Relaxed structures from a DFT study of acetic acid adsorbed on Cu(100), with half a layer of Cl in fourfold hollows (c(2×2))

They can include metastable forms and reference structures, such as a clean host or a free molecule. Learned potentials proposed many of the starting structures, and made any amorphous part.

A slab (C2Cl8Cu64H4O2), relaxed in r2SCAN+rVV10 with the first 32 atoms held:
80
Lattice="10.07 0 0 0 10.07 0 0 0 28" pbc="T T F"
Cu 1.259 1.259 5
Cu 3.776 1.259 5
Cu 6.294 1.259 5
Cu 8.811 1.259 5
Cu 1.259 3.776 5
Cu 3.776 3.776 5
Cu 6.294 3.776 5
Cu 8.811 3.776 5
Cu 1.259 6.294 5
Cu 3.776 6.294 5
Cu 6.294 6.294 5
Cu 8.811 6.294 5
Cu 1.259 8.811 5
Cu 3.776 8.811 5
Cu 6.294 8.811 5
Cu 8.811 8.811 5
Cu 0 0 6.78
Cu 2.518 0 6.78
Cu 5.035 0 6.78
Cu 7.553 0 6.78
Cu 0 2.518 6.78
Cu 2.518 2.518 6.78
Cu 5.035 2.518 6.78
Cu 7.553 2.518 6.78
Cu 0 5.035 6.78
Cu 2.518 5.035 6.78
Cu 5.035 5.035 6.78
Cu 7.553 5.035 6.78
Cu 0 7.553 6.78
Cu 2.518 7.553 6.78
Cu 5.035 7.553 6.78
Cu 7.553 7.553 6.78
Cu 1.26 1.26 8.586
Cu 3.776 1.259 8.569
Cu 6.293 1.259 8.582
Cu 8.812 1.258 8.568
Cu 1.26 3.776 8.57
Cu 3.775 3.777 8.582
Cu 6.293 3.776 8.566
Cu 8.812 3.777 8.582
Cu 1.26 6.293 8.583
Cu 3.776 6.294 8.57
Cu 6.292 6.294 8.584
Cu 8.812 6.295 8.568
Cu 1.259 8.812 8.568
Cu 3.777 8.811 8.584
Cu 6.294 8.812 8.569
Cu 8.812 8.811 8.585
Cu 0 -0.001 10.366
Cu 2.519 -0.001 10.365
Cu 5.036 0.001 10.367
Cu 7.553 -0.001 10.366
Cu 0.002 2.518 10.365
Cu 2.517 2.519 10.371
Cu 5.035 2.517 10.365
Cu 7.551 2.515 10.36
Cu 0.001 5.035 10.365
Cu 2.516 5.034 10.373
Cu 5.035 5.036 10.366
Cu 7.55 5.038 10.359
Cu 0 7.553 10.367
Cu 2.518 7.552 10.366
Cu 5.035 7.553 10.367
Cu 7.553 7.554 10.367
Cl 1.252 1.247 12.03
Cl 6.299 1.255 12.02
Cl 3.793 3.776 11.995
Cl 8.797 3.778 12.006
Cl 1.252 6.306 12.009
Cl 6.3 6.298 12.024
Cl 3.777 8.813 12.021
Cl 8.81 8.812 12.028
O 1.482 3.865 14.219
H 0.404 1.896 14.57
C 0.424 3.755 14.789
H 8.693 4.885 14.875
O 9.904 2.556 14.993
H 0.113 5.82 15.174
C 9.677 4.875 15.347
H 9.52 4.72 16.415

A slab (C2Cl8Cu64H4O2), relaxed in r2SCAN+rVV10 with the first 32 atoms held:
80
Lattice="10.07 0 0 0 10.07 0 0 0 28" pbc="T T F"
Cu 1.259 1.259 5
Cu 3.776 1.259 5
Cu 6.294 1.259 5
Cu 8.811 1.259 5
Cu 1.259 3.776 5
Cu 3.776 3.776 5
Cu 6.294 3.776 5
Cu 8.811 3.776 5
Cu 1.259 6.294 5
Cu 3.776 6.294 5
Cu 6.294 6.294 5
Cu 8.811 6.294 5
Cu 1.259 8.811 5
Cu 3.776 8.811 5
Cu 6.294 8.811 5
Cu 8.811 8.811 5
Cu 0 0 6.78
Cu 2.518 0 6.78
Cu 5.035 0 6.78
Cu 7.553 0 6.78
Cu 0 2.518 6.78
Cu 2.518 2.518 6.78
Cu 5.035 2.518 6.78
Cu 7.553 2.518 6.78
Cu 0 5.035 6.78
Cu 2.518 5.035 6.78
Cu 5.035 5.035 6.78
Cu 7.553 5.035 6.78
Cu 0 7.553 6.78
Cu 2.518 7.553 6.78
Cu 5.035 7.553 6.78
Cu 7.553 7.553 6.78
Cu 1.258 1.259 8.584
Cu 3.777 1.26 8.568
Cu 6.295 1.258 8.582
Cu 8.811 1.259 8.57
Cu 1.26 3.777 8.568
Cu 3.777 3.776 8.585
Cu 6.294 3.777 8.568
Cu 8.812 3.776 8.584
Cu 1.258 6.294 8.583
Cu 3.777 6.293 8.568
Cu 6.295 6.295 8.586
Cu 8.811 6.294 8.569
Cu 1.258 8.812 8.566
Cu 3.777 8.812 8.582
Cu 6.295 8.811 8.57
Cu 8.81 8.812 8.581
Cu 0 0.001 10.366
Cu 2.516 0.003 10.36
Cu 5.036 0 10.366
Cu 7.551 -0.001 10.372
Cu 0.001 2.518 10.367
Cu 2.518 2.519 10.367
Cu 5.035 2.518 10.366
Cu 7.553 2.517 10.366
Cu 0.002 5.036 10.367
Cu 2.518 5.035 10.366
Cu 5.035 5.035 10.366
Cu 7.555 5.034 10.364
Cu 0.001 7.552 10.365
Cu 2.516 7.55 10.361
Cu 5.037 7.553 10.366
Cu 7.552 7.554 10.371
Cl 1.264 1.263 12.024
Cl 6.287 1.273 12.008
Cl 3.775 3.779 12.028
Cl 8.813 3.779 12.021
Cl 1.264 6.291 12.02
Cl 6.288 6.28 12.03
Cl 3.762 8.814 12.008
Cl 8.828 8.81 11.995
O 6.5 8.902 14.212
H 5.482 6.897 14.547
C 5.456 8.752 14.797
O 4.899 7.535 14.987
H 3.612 9.798 14.98
H 5.073 0.734 15.187
C 4.62 9.839 15.394
H 4.533 9.687 16.471

A slab (C2Cl8Cu64H4O2), relaxed in r2SCAN+rVV10 with the first 32 atoms held:
80
Lattice="10.07 0 0 0 10.07 0 0 0 28" pbc="T T F"
Cu 1.259 1.259 5
Cu 3.776 1.259 5
Cu 6.294 1.259 5
Cu 8.811 1.259 5
Cu 1.259 3.776 5
Cu 3.776 3.776 5
Cu 6.294 3.776 5
Cu 8.811 3.776 5
Cu 1.259 6.294 5
Cu 3.776 6.294 5
Cu 6.294 6.294 5
Cu 8.811 6.294 5
Cu 1.259 8.811 5
Cu 3.776 8.811 5
Cu 6.294 8.811 5
Cu 8.811 8.811 5
Cu 0 0 6.78
Cu 2.518 0 6.78
Cu 5.035 0 6.78
Cu 7.553 0 6.78
Cu 0 2.518 6.78
Cu 2.518 2.518 6.78
Cu 5.035 2.518 6.78
Cu 7.553 2.518 6.78
Cu 0 5.035 6.78
Cu 2.518 5.035 6.78
Cu 5.035 5.035 6.78
Cu 7.553 5.035 6.78
Cu 0 7.553 6.78
Cu 2.518 7.553 6.78
Cu 5.035 7.553 6.78
Cu 7.553 7.553 6.78
Cu 1.259 1.261 8.584
Cu 3.776 1.258 8.569
Cu 6.294 1.26 8.583
Cu 8.811 1.26 8.566
Cu 1.259 3.777 8.57
Cu 3.776 3.776 8.584
Cu 6.294 3.777 8.569
Cu 8.812 3.778 8.582
Cu 1.258 6.293 8.582
Cu 3.776 6.294 8.568
Cu 6.295 6.293 8.585
Cu 8.811 6.294 8.57
Cu 1.26 8.811 8.568
Cu 3.776 8.811 8.585
Cu 6.293 8.811 8.568
Cu 8.812 8.811 8.582
Cu 0.002 0.003 10.36
Cu 2.518 0 10.367
Cu 5.034 0 10.367
Cu 7.549 0.003 10.36
Cu 0.001 2.518 10.366
Cu 2.518 2.518 10.367
Cu 5.035 2.517 10.367
Cu 7.552 2.518 10.366
Cu -0.001 5.037 10.372
Cu 2.517 5.035 10.366
Cu 5.034 5.033 10.364
Cu 7.554 5.036 10.371
Cu 0 7.552 10.366
Cu 2.518 7.553 10.367
Cu 5.034 7.553 10.366
Cu 7.552 7.551 10.366
Cl 1.262 1.253 12.024
Cl 6.29 1.256 12.021
Cl 3.777 3.776 12.021
Cl 8.811 3.762 11.997
Cl 1.27 6.301 12.008
Cl 6.279 6.297 12.027
Cl 3.778 8.813 12.028
Cl 8.81 8.828 12.006
O 8.891 6.117 14.225
H 6.842 7.015 14.62
C 8.7 7.171 14.78
H 0.648 7.82 14.879
O 7.459 7.656 15.005
H 9.511 9.123 15.112
C 9.758 8.082 15.315
H 9.812 7.961 16.399

A slab (C2Cl8Cu64H4O2), relaxed in r2SCAN+rVV10 with the first 32 atoms held:
80
Lattice="10.07 0 0 0 10.07 0 0 0 28" pbc="T T F"
Cu 1.259 1.259 5
Cu 3.776 1.259 5
Cu 6.294 1.259 5
Cu 8.811 1.259 5
Cu 1.259 3.776 5
Cu 3.776 3.776 5
Cu 6.294 3.776 5
Cu 8.811 3.776 5
Cu 1.259 6.294 5
Cu 3.776 6.294 5
Cu 6.294 6.294 5
Cu 8.811 6.294 5
Cu 1.259 8.811 5
Cu 3.776 8.811 5
Cu 6.294 8.811 5
Cu 8.811 8.811 5
Cu 0 0 6.78
Cu 2.518 0 6.78
Cu 5.035 0 6.78
Cu 7.553 0 6.78
Cu 0 2.518 6.78
Cu 2.518 2.518 6.78
Cu 5.035 2.518 6.78
Cu 7.553 2.518 6.78
Cu 0 5.035 6.78
Cu 2.518 5.035 6.78
Cu 5.035 5.035 6.78
Cu 7.553 5.035 6.78
Cu 0 7.553 6.78
Cu 2.518 7.553 6.78
Cu 5.035 7.553 6.78
Cu 7.553 7.553 6.78
Cu 1.259 1.259 8.583
Cu 3.776 1.258 8.568
Cu 6.294 1.258 8.583
Cu 8.812 1.259 8.569
Cu 1.258 3.777 8.569
Cu 3.776 3.777 8.581
Cu 6.295 3.776 8.567
Cu 8.812 3.776 8.585
Cu 1.26 6.295 8.585
Cu 3.776 6.295 8.568
Cu 6.295 6.295 8.582
Cu 8.812 6.294 8.569
Cu 1.259 8.811 8.569
Cu 3.777 8.812 8.584
Cu 6.294 8.811 8.569
Cu 8.811 8.811 8.584
Cu -0.001 0 10.366
Cu 2.517 0 10.367
Cu 7.552 -0.001 10.367
Cu 0 2.519 10.37
Cu 2.516 2.518 10.364
Cu 5.037 2.515 10.36
Cu 7.552 2.516 10.365
Cu 0.001 5.035 10.366
Cu 2.517 5.037 10.366
Cu 5.037 5.037 10.361
Cu 7.553 5.035 10.367
Cu 0.001 7.552 10.367
Cu 2.519 7.553 10.365
Cu 5.035 7.553 10.367
Cu 7.552 7.552 10.367
Cu 5.035 10.069 10.368
Cl 1.26 1.254 12.014
Cl 6.292 1.257 12.021
Cl 3.789 3.771 12
Cl 8.805 3.778 12.023
Cl 1.252 6.292 12.027
Cl 6.293 6.294 12.015
Cl 3.773 8.809 12.018
Cl 8.812 8.81 12.019
H 0.784 4.603 14.141
O 1.144 3.74 14.397
H 3.01 1.976 14.522
C 2.375 3.975 14.911
O 2.836 5.084 15.001
C 3.041 2.703 15.334
H 4.066 2.906 15.627
H 2.494 2.27 16.173

A slab (C2Cl8Cu64H4O2), relaxed in rev-vdW-DF2 with the first 32 atoms held:
80
Lattice="10.204 0 0 0 10.204 0 0 0 28.3724" pbc="T T F"
Cu 1.276 1.276 5.066
Cu 3.826 1.276 5.066
Cu 6.378 1.276 5.066
Cu 8.928 1.276 5.066
Cu 1.276 3.826 5.066
Cu 3.826 3.826 5.066
Cu 6.378 3.826 5.066
Cu 8.928 3.826 5.066
Cu 1.276 6.378 5.066
Cu 3.826 6.378 5.066
Cu 6.378 6.378 5.066
Cu 8.928 6.378 5.066
Cu 1.276 8.928 5.066
Cu 3.826 8.928 5.066
Cu 6.378 8.928 5.066
Cu 8.928 8.928 5.066
Cu 0 0 6.87
Cu 2.551 0 6.87
Cu 5.102 0 6.87
Cu 7.653 0 6.87
Cu 0 2.551 6.87
Cu 2.551 2.551 6.87
Cu 5.102 2.551 6.87
Cu 7.653 2.551 6.87
Cu 0 5.102 6.87
Cu 2.551 5.102 6.87
Cu 5.102 5.102 6.87
Cu 7.653 5.102 6.87
Cu 0 7.653 6.87
Cu 2.551 7.653 6.87
Cu 5.102 7.653 6.87
Cu 7.653 7.653 6.87
Cu 1.276 1.278 8.694
Cu 3.827 1.275 8.679
Cu 6.378 1.277 8.693
Cu 8.929 1.277 8.677
Cu 1.275 3.828 8.68
Cu 3.825 3.826 8.693
Cu 6.378 3.827 8.68
Cu 8.93 3.828 8.691
Cu 1.274 6.377 8.692
Cu 3.826 6.378 8.678
Cu 6.378 6.376 8.695
Cu 8.928 6.377 8.68
Cu 1.277 8.929 8.678
Cu 3.826 8.928 8.695
Cu 6.377 8.928 8.678
Cu 8.929 8.928 8.691
Cu 0.003 0.003 10.487
Cu 2.552 0 10.494
Cu 5.101 0 10.494
Cu 7.65 0.002 10.487
Cu 5.102 2.55 10.494
Cu 0.001 2.552 10.493
Cu 2.551 2.551 10.494
Cu 7.652 2.551 10.493
Cu -0.001 5.105 10.499
Cu 2.55 5.102 10.493
Cu 5.1 5.099 10.489
Cu 7.655 5.103 10.496
Cu 0 7.652 10.493
Cu 2.551 7.654 10.494
Cu 5.101 7.654 10.492
Cu 7.653 7.652 10.492
Cl 8.926 3.812 12.137
Cl 1.29 6.386 12.148
Cl 8.93 8.945 12.147
Cl 1.278 1.27 12.166
Cl 6.375 1.271 12.162
Cl 3.827 3.825 12.162
Cl 6.358 6.382 12.17
Cl 3.829 8.931 12.169
O 9.062 6.186 14.431
H 6.991 7.139 14.664
C 8.843 7.222 15.026
H 9.95 9.041 15.111
O 7.589 7.735 15.162
H 0.64 7.592 15.672
C 9.875 8.099 15.675
H 9.576 8.355 16.7

A slab (C2Cl8Cu64H4O2), relaxed in vdW-DF2 with the first 32 atoms held:
80
Lattice="10.6168 0 0 0 10.6168 0 0 0 29.5204" pbc="T T F"
Cu 1.327 1.327 5.272
Cu 3.981 1.327 5.272
Cu 6.636 1.327 5.272
Cu 9.289 1.327 5.272
Cu 1.327 3.981 5.272
Cu 3.981 3.981 5.272
Cu 6.636 3.981 5.272
Cu 9.289 3.981 5.272
Cu 1.327 6.636 5.272
Cu 3.981 6.636 5.272
Cu 6.636 6.636 5.272
Cu 9.289 6.636 5.272
Cu 1.327 9.289 5.272
Cu 3.981 9.289 5.272
Cu 6.636 9.289 5.272
Cu 9.289 9.289 5.272
Cu 0 0 7.148
Cu 2.655 0 7.148
Cu 5.308 0 7.148
Cu 7.963 0 7.148
Cu 0 2.655 7.148
Cu 2.655 2.655 7.148
Cu 5.308 2.655 7.148
Cu 7.963 2.655 7.148
Cu 0 5.308 7.148
Cu 2.655 5.308 7.148
Cu 5.308 5.308 7.148
Cu 7.963 5.308 7.148
Cu 0 7.963 7.148
Cu 2.655 7.963 7.148
Cu 5.308 7.963 7.148
Cu 7.963 7.963 7.148
Cu 1.326 1.329 9.043
Cu 3.982 1.327 9.04
Cu 6.636 1.329 9.043
Cu 9.29 1.329 9.038
Cu 1.327 3.983 9.042
Cu 3.979 3.98 9.043
Cu 6.637 3.982 9.041
Cu 9.29 3.983 9.037
Cu 1.325 6.634 9.04
Cu 3.982 6.637 9.04
Cu 6.635 6.633 9.045
Cu 9.29 6.635 9.041
Cu 1.329 9.29 9.039
Cu 3.979 9.289 9.046
Cu 6.634 9.29 9.04
Cu 9.289 9.289 9.04
Cu 0.006 0.006 10.896
Cu 2.655 -0.001 10.907
Cu 5.309 0.002 10.907
Cu 7.958 0.001 10.898
Cu 0.003 2.654 10.904
Cu 2.656 2.658 10.906
Cu 5.309 2.652 10.906
Cu 7.962 2.657 10.905
Cu -0.001 5.316 10.912
Cu 2.653 5.306 10.905
Cu 5.31 5.307 10.9
Cu 7.965 5.312 10.91
Cu 2.656 7.966 10.906
Cu 5.307 7.963 10.906
Cu 7.966 7.962 10.901
Cu 10.613 7.96 10.904
Cl 9.306 3.958 12.617
Cl 1.372 6.66 12.635
Cl 9.316 9.338 12.638
Cl 1.365 1.335 12.657
Cl 6.644 1.332 12.652
Cl 4.008 3.998 12.653
Cl 6.631 6.663 12.663
Cl 4.004 9.306 12.662
O 9.433 6.404 14.807
H 7.374 7.386 15.227
C 9.269 7.416 15.461
O 8.019 7.947 15.701
H 10.346 9.256 15.658
H 0.706 7.787 15.923
C 10.357 8.255 16.095
H 10.174 8.361 17.165
